Calculated properties

tetragonal TaSiP(100) (space group P4/nmm), 8.5 Å thick
functional: DFT (r2SCAN)
workfunction: 4.7 eV